[LDA] α-Ga2O3: lowest Γ-point phonon frequency excluding acoustic modes (imaginary reported as negative) = 159.6 cm⁻¹
[PET-MAD-S 1.6 (machine-learned potential)] MoTe2, atomically thin sheet: lowest Γ-point phonon frequency excluding acoustic modes (imaginary reported as negative) = 108.1 cm⁻¹
[PBE+D3(BJ)] ordered GaTe0.25Se0.5S0.25 [No. 156], (0001) plane strained biaxially by -3.6%: lowest Γ-point phonon frequency excluding acoustic modes (imaginary reported as negative) = 19.12 cm⁻¹
[PBE] InGaO3 [No. 161]: lowest Γ-point phonon frequency excluding acoustic modes (imaginary reported as negative) = 126.9 cm⁻¹
[PET-OMat-S (machine-learned potential)] Ti2ZrNbSi4 [Pm]: lowest Γ-point phonon frequency excluding acoustic modes (imaginary reported as negative) = 158.9 cm⁻¹
[PBE] ordered ZnTe0.5S0.5 [No. 115]: lowest Γ-point phonon frequency excluding acoustic modes (imaginary reported as negative) = 66.22 cm⁻¹
[r²SCAN] ordered Hf0.25Zr0.5Ti0.25O2 [No. 121], (110) plane strained biaxially by -2%: lowest Γ-point phonon frequency excluding acoustic modes (imaginary reported as negative) = 83.16 cm⁻¹
[PET-MAD-S 1.6+D3(BJ) (machine-learned potential)] ordered Mo0.5W0.5S2 [No. 187], (0001) plane strained biaxially by +1%: lowest Γ-point phonon frequency excluding acoustic modes (imaginary reported as negative) = 33.86 cm⁻¹
[PBEsol] ordered Ga0.25Al0.75N [No. 215]: lowest Γ-point phonon frequency excluding acoustic modes (imaginary reported as negative) = 242.7 cm⁻¹, average high-frequency dielectric constant = 4.904, long-wavelength refractive index n_∞ averaged over polarisation directions = 2.215, refractive index difference n_e − n_o = 0.000
[PBEsol] InGaPAs [R3m], +1% biaxial strain in the (0001) plane, other dimensions held: lowest Γ-point phonon frequency excluding acoustic modes (imaginary reported as negative) = 54.14 cm⁻¹
[PBE+D3(BJ)] Ga4PN2Sb [No. 121]: lowest Γ-point phonon frequency excluding acoustic modes (imaginary reported as negative) = 96.50 cm⁻¹
[PBE] W5Ta [No. 65]: lowest Γ-point phonon frequency excluding acoustic modes (imaginary reported as negative) = 65.51 cm⁻¹